Computed values

- Na2BaMg(PO4)2 (P-3): HSE06 calculated direct gap E<sub>g</sub>^dir 7.37 eV, calculated E<sub>g</sub> (with SOC) 7.09 eV
- orthorhombic C<sub>14</sub>H<sub>12</sub>InN<sub>5</sub>O<sub>8</sub> (Aea2): HSE06 calculated direct gap E<sub>g</sub>^dir 4.33 eV, calculated E<sub>g</sub> (with SOC) 4.29 eV
- tetragonal PtBaBr<sub>4</sub> (I-4m2): HSE06 calculated direct gap E<sub>g</sub>^dir 2.85 eV, calculated E<sub>g</sub> (with SOC) 2.64 eV, calculated direct gap E<sub>g</sub>,dir with spin-orbit coupling included 2.71 eV
- monoclinic CdC<sub>6</sub>O<sub>4</sub>Cl<sub>2</sub>·3H<sub>2</sub>O (C2/c): HSE06 calculated direct gap E<sub>g</sub>^dir 2.25 eV, calculated E<sub>g</sub> (with SOC) 2.11 eV
- cubic FeYBa<sub>2</sub>O<sub>6</sub> (Fm-3m): HSE06 calculated direct gap E<sub>g</sub>^dir 1.99 eV
- rhombohedral Rb<sub>4</sub>CsI<sub>5</sub> (R-3m): HSE06 calculated direct gap E<sub>g</sub>^dir 4.92 eV, calculated E<sub>g</sub> (with SOC) 4.58 eV, calculated direct gap E<sub>g</sub>,dir with spin-orbit coupling included 4.58 eV
- tetragonal MnCsBr<sub>2</sub>Cl (P4/mmm): r²SCAN+U+rVV10 calculated direct gap E<sub>g</sub>^dir 3.87 eV
- monoclinic Mo<sub>4</sub>Lu<sub>2</sub>O<sub>15</sub> (P2<sub>1</sub>/c): HSE06 calculated direct gap E<sub>g</sub>^dir 4.84 eV, calculated E<sub>g</sub> (with SOC) 4.74 eV